{"formula": "Pb6S3SeTe2", "sg": "C2/m", "case": "under uniaxial strain of +1.6% in the [100] direction", "xc": "PET-OMAD-S (machine-learned potential)", "volume [Å³ per atom]": 28.7}
{"formula": "HfNbO4", "sg": "P21/c", "xc": "DFT (PBEsol)", "volume [Å³ per atom]": 12.0}
{"formula": "ZrW2MoN4", "sg": "P3m1", "case": "under uniaxial strain of +3% in the [11-20] direction", "xc": "DFT (PBEsol)", "volume [Å³ per atom]": 10.5}
{"formula": "Li4AgBr5", "sg": "I4/mmm", "xc": "DFT (PBE)", "volume [Å³ per atom]": 22.1}
{"formula": "LiAg2Bi", "sg": "Fm-3m", "xc": "SevenNet-l3i5 (machine-learned potential)", "volume [Å³ per atom]": 20.8}
{"formula": "Si2CGe", "sg": "P-4m2", "xc": "GFN1-xTB (tight binding)", "volume [Å³ per atom]": 16.3}
{"formula": "PtAu3Bi2Sn2", "sg": "P3m1", "case": "external pressure of 1 GPa", "xc": "SevenNet-l3i5 (machine-learned potential)", "volume [Å³ per atom]": 24.2}
{"formula": "ThCr2Si2-type PrCo2Si2", "sg": "I4/mmm", "case": "+1.6% equibiaxial strain in (001)", "xc": "DFT (PBE)", "remark": "doubtful: the cells may be in different spin or electronic states, so their differences needn't come from the stated change", "volume [Å³ per atom]": 15.7}